{"formula": "RbRhSe2", "sg": "R-3m", "xc": "PET-OMat-S (machine-learned potential)", "bulk modulus B0 [GPa]": 49}
{"formula": "Hg2SSe", "sg": "Pmn21", "xc": "Stillinger-Weber (force field)", "bulk modulus B0 [GPa]": 59}